First-principles data

compound  space group  case  functional  remark  result
2H-molybdenum diselenide  #194  Hf_Mo defect, using elemental reference phases for the atomic chemical potentials  HSE06 hybrid DFT  a hybrid suits this metal reservoir poorly; not checked against measurements  formation energy with Fermi level in mid gap -1.12 eV; most stable charge with Fermi level in mid gap -1 e; formation energy with Fermi level at valence band top (charge -1) -0.41 eV; formation energy with Fermi level at valence band top (charge -2) 0.32 eV
CO neutral loss (Co(SiCl3)(CO)2⁻ → Co(SiCl3)(CO)⁻, gas phase)  -  -  ωB97M-V//ωB97X-D3(BJ)  not checked against measurements  dissociation energy at 0 K 1.27 eV
amorphous Ga-Zn oxide (Ga:Zn = 1:5)  -  O atom (neighbours Ga at 1.91 Å (which has 3 O), Zn at 2.02 Å (4 O), Zn at 2.03 Å (4 O), Zn at 2.05 Å (4 O); 3.2 Å from the defect) at an O vacancy (charge +1; the missing O was bonded to 2 Ga and 1 Zn; nearest metals Ga at 1.6 Å, Zn at 1.8 Å, Ga at 2.1 Å, Zn at 3.4 Å and Zn at 3.4 Å)  r2SCAN meta-GGA  a learned potential made the glass; this form is never the stable one in HSE06  net s spin on the atom (in its PAW sphere) 0.005 electrons; net p spin on the atom (in its PAW sphere) 0.058 electrons
decomposition of adsorbed SiClN(CH3)2 to adsorbed SiN(CH3)2 and adsorbed Cl on the silicon-terminated (10-11) face of hexagonal MoSi2  -  -  RPBE//rev-vdW-DF2  -  activation barrier from the adsorbed reactant 0.43 eV
copper (111) surface, bare before adsorption, with 18.2 × 10¹⁴ Cl atoms/cm² adsorbed  -  0.66 nm² surface cell  r2SCAN+rVV10  a rebuilt layer, which a real surface needn't reach; r2SCAN+rVV10's magnetism here may be an artefact  mean Bader charge (added Cl bonded to 3 Cu) -0.56 e; mean Cl-Cu bond length (added Cl bonded to 3 Cu) 2.363 Å
OH-covered wurtzite CoO(0001) (5.7 bridging OH/nm²) as a model for the native oxide on Co  -  reaction O-H* + Mo(NMe2)4 → O-Mo(NMe2)3* + HNMe2 (Mo(NMe2)4 = tetrakis(dimethylamido)molybdenum), 1.40 nm² supercell  optB88-vdW//r2SCAN+rVV10  r2SCAN+rVV10 missed its lab check on barriers; a spin crossing wasn't calculated; its electronic state is in doubt; this method nearly closes the oxide's gap  transition-state energy (relative to the separated reactants) -1.40 eV
V–Re pair (neutral atoms, isolated)  -  lowest-lying state found, measured from the free-atom dissociation limit  scalar-relativistic MP2  not checked against measurements  interaction energy (0.8 Å apart) 366.5 eV; interaction energy (0.9 Å apart) 207.5 eV
polar orthorhombic (Pca21) ZrO2 with Si on 6.25% of the cation sites  -  in-plane lattice fixed to the polar phase's (111) plane at -1% biaxial strain, most stable orientation of this phase, one Zr30Si2O64 special quasirandom structure  HSE06 on r2SCAN+rVV10 geometries  not checked against measurements  highest filled level relative to the polar Pca21 film's (aligned at the anions) 0.00 eV; lowest empty level relative to the polar Pca21 film's (aligned at the anions) 0.01 eV
bare monoclinic ZrO2(-111)  -  Cl atom (in Cl4Si2; bonded to Si; Cl-Si 2.03 Å; one of 2 alike) of reacted Si2Cl6 (split into Cl4Si2 (on O and Zr) and 2 × Cl (on Zr)), coverage 0.75 per nm²  r2SCAN on r2SCAN+rVV10 geometries  other products may be lower  Bader charge of Cl (ground state) -0.73 e; Bader charge of Cl (with the core hole, counting its charge) 0.03 e; adsorbate's gain of Bader electrons with the core hole (which overstates the charge transfer) 0.17
o-hafnia  #29  Ti_Hf defect, most favourable atomic arrangement for each defect charge  r2SCAN meta-GGA  not checked against measurements  relaxation volume (charge -2, Fermi level at the valence band top) 3.6 Å³; relaxation volume (charge -2, Fermi level at the conduction band bottom) 0.0 Å³
gaseous NbCl5(NH3)⁻  -  doublet, anion of: amminepentachloroniobium  ωB97X-D3(BJ)  -  shortest Nb-Cl distance (center to ligand) 2.319 Å; longest Nb-Cl distance (center to ligand) 2.414 Å; Nb-N distance 2.311 Å; smallest Cl-Nb-Cl angle 87 degrees; largest Cl-Nb-Cl angle 163 degrees; smallest Cl-Nb-N angle 78 degrees
GeF(OH)⁺ formation from gas-phase GeF2(OH) (e⁻ + GeF2(OH) → GeF(OH)⁺ + F + 2e⁻)  -  -  CCSD(T)//ωB97X-D3(BJ)  not checked against measurements  thermochemical threshold energy at 0 K 13.59 eV
Si vacancy near the interface of SiO2 on Si(001) under 1.5% biaxial tension  -  2.1 Å on the Si side of interface 1, site bonded to 4 Si atoms  HISS  one site in one model; shallow levels aren't counted; the defect moves or rebonds away from this site; includes a wider rearrangement of the stack  stable charge with the Fermi level at the VBM of Si 2 e; stable charge with the Fermi level at the CBM of Si 0.00 e
diamond cubic silicon  -  (V_Si + H_i) complex, Cs-symmetric defect, net charge 0  PBEsol at r2SCAN's lattice  -  bond length H-Si (at the defect, 64-site cell, one k-point) 1.519 Å
Si vacancy on Si-terminated fluorite NiSi2(111)  -  unreconstructed surface, lowest-energy termination  r2SCAN meta-GGA  this method missed its lab check on pure metals' adatoms; this ideal face wouldn't be stable in equilibrium  migration barrier 1.08 eV
orthorhombic Hf0.5Zr0.5O2 between TiN(111) electrodes with 5.6 more O per nm²  -  Ti vacancy (in the electrode's outer plane that the polarization points towards; nearest its centre are N at 2.1 Å, N at 2.1 Å and N at 2.1 Å) in a stack  PBEsol on r2SCAN geometries  atoms' shifts narrowly missed their lab check; one small model of the interface; the oxide has a head-to-head domain wall  initial-state Ti 2p binding-energy shift caused by the defect (one atom 3.0 Å from the defect's centre, the higher in value of 2 sorts there) 0.16 eV; initial-state Hf 4f binding-energy shift caused by the defect (one atom 3.2 Å from the defect's centre) -0.28 eV; initial-state Hf 4f binding-energy shift caused by the defect (one atom 3.3 Å from the defect's centre) -0.17 eV
the gas-phase dissociation GeF2Cl → GeF2 + Cl  -  -  CCSD(T)//ωB97X-D3(BJ)  not checked against measurements  bond dissociation energy at 0 K 1.57 eV
complexation equilibrium [Co(H2O)6]²⁺ + C2F3O2⁻ ⇌ [Co(C2F3O2)(H2O)5]⁺ + H2O in water  -  ligand, in any protonation state: trifluoroacetate  PBE0-D3(BJ)/SMD//B3LYP-D4 with no outer waters  the same calculation in ωB97M-V/SMD missed its lab check; the method's mean absolute error on like measurements is 8.8 log units  log10 of the binding constant at 25 °C 2.6
lanthanum osmium silicide LaOs2Si2  #139  -  PBEsol + Boltzmann transport  the same calculation in r2SCAN missed its lab check  electron mean free path at 295 K, as ρλ over the phonon-limited resistivity (along a) 8.10 nm; electron mean free path at 295 K, as ρλ over the phonon-limited resistivity (along c) 8.59 nm; current-weighted electron mean free path at 295 K (along a) 8.66 nm; current-weighted electron mean free path at 295 K (along c) 9.19 nm
solution-phase reaction H2O2 + GeH(OH)3 → H2O + Ge(OH)4 (solvent: water)  -  solutes in molecular (undissociated) form, 1 M in pure water, implicit solvation only  r2SCAN-D4/SMD//B3LYP-D4  checked against only a few measurements  Gibbs energy of reaction at 25 °C -371.7 kJ/mol
La,F-codoped t-HfO2 (P42/nmc) with 3.12% La on the cation sublattice and 1.56% F on the anion sublattice  -  zero pressure, one Hf31LaO63F SQS  DFT (PBEsol)  not checked against measurements  calculated band gap (counting any defect levels) 4.41 eV
gaseous SeMe(OH)  -  -  PBE0-D3(BJ)  -  dipole moment 1.91 D; HOMO energy -6.33 eV; calculated HOMO-LUMO gap 5.40 eV; zero-point energy 133.9 kJ/mol; standard entropy at 298 K 303 J/(mol K); harmonic wavenumber of the strongest infrared band 359 cm-1
reaction cyclo[CCCHCHCH]* → CHCHCHCC* on Ni/Si-terminated NiSi(111) precovered with 13.0 Si per nm²  -  surface cell area 1.16 nm²  r2SCAN+rVV10//rev-vdW-DF2  not checked against measurements  reaction energy (each species adsorbed separately) 1.14 eV
F substitutional at the S site of freestanding single-layer 1T-PtS2  -  -  HSE06 hybrid DFT  a hybrid suits the metal reservoir poorly; a lower bound, as the guest's own compounds aren't counted; not checked against measurements  formation energy when neutral (Pt-rich, with F from F2 gas) -1.27 eV; formation energy when neutral (S-rich, with F from F2 gas) -0.55 eV
wurtzite zinc(II) oxide  #186  N_O defect, charge +1, spin 1, about C1 symmetry, nucleus: Zn with 3 O at 1.93 to 1.96 Å and 1 N at 2.01 Å, 2.01 Å from the atom with the most spin, mean of 2 alike  PBEsol on HSE06 geometries  this charge is never the stable one; the sign means little, as η is near 1  quadrupole coupling eQVzz/h of ⁶⁷Zn 5.70 MHz
aqueous cleavage of the Si-N bond of Si(NHSiH3)2F-NHSiH3 (a cluster model of silicon nitride) by water (helped by NH4⁺)  -  3 added explicit waters, c(etchant) = 1 mol/L, associative path instead of the lowest path located  ωB97M-V/SMD//B3LYP-D4  this method missed its lab check; ωB97M-V's Si-N barriers are far below those from measured etch rates  Gibbs energy barrier at 25 °C (largest rise from the reactants or any minimum reached first) 73.0 kJ/mol
amorphous SiO2 with 4.1 OH per nm²  -  reaction O-H* + Mo(PhEt)2 → O-Mo(PhEt)(PhEt·H)* (Mo(PhEt)2 = bis(ethylbenzene)molybdenum) at a full inhibitor layer of (dimethylamino)trimethylsilane (bound by SiMe3(NMe2) + H* → SiC3H9* + C2H7N; 2.8 per nm²), less one molecule per cell,, 1.45 nm² cell  HSE06-D3(BJ)//r2SCAN+rVV10  not checked against measurements; a spectator ligand has slipped on or left its metal; from a constrained structure, not a true saddle; one patch of a glass that a learned potential made; the slab has a lower form  transition-state energy (relative to the separated reactants) 1.74 eV; activation barrier (from the adsorbed state) 2.68 eV; shift of the transition-state energy by the inhibitor (inhibited less uninhibited surface, each at its best site) 1.83 eV
the reaction MoO2Cl2* → MoOCl2* + O* on Mo(110) precovered with 8.0 Cl per nm²  -  1.12 nm² cell  harmonic transition-state theory on rev-vdW-DF2  this method missed its lab check on clean surfaces' barriers; the layer rearranges into a higher form than its reference, and a lower one may exist; the saddle has no imaginary mode on a rigid slab; may be too fast, as any rise to the separated fragments isn't counted  log10 of the forward rate constant in s⁻¹ (200 °C) 4.3; log10 of the forward rate constant in s⁻¹ (300 °C) 5.8; log10 of the forward rate constant in s⁻¹ (400 °C) 6.8
tungsten disilicide  #139  Na solute, chemical-potential range limited by precipitation of the pure elements or by vacancies forming spontaneously, without other compounds as competing phases  optB86b-vdW on r2SCAN geometries  the same calculation in r2SCAN missed its lab check; may not be converged with the cell's size; this route is in doubt  equilibrium activation energy of diffusion by Si vacancies, from its most stable site (W-rich) 2.40 eV; equilibrium activation energy of diffusion by Si vacancies, from its most stable site (Si-rich) 3.01 eV
SiBrCl adsorbed on Si-terminated C49-TiSi2(021) (axes a < c < b)  -  -  rev-vdW-DF2  this method missed its lab check; some starts fell apart, so it may be short-lived  formation energy (against HCl(g), SiH4(g), HBr(g) and H2(g)) -2.37 eV
diamond (carbon)  -  Cd_C defect, +1 charge state with 3 unpaired e⁻  HSE06 (partly with r2SCAN force constants) + T-matrix  not checked against measurements; leaves out scattering by the defect's spin or reorientation; from a small supercell, whose images affect the defect strongly  resonant phonon-scattering frequency 5.2 THz
the gas-phase dissociation Mo(CNMe)⁻ → Mo⁻ + CNMe  -  CNMe: methyl isocyanide  ωB97M-V//ωB97X-D3(BJ)  not checked against measurements; spin-contaminated  dissociation energy at 0 K 0.69 eV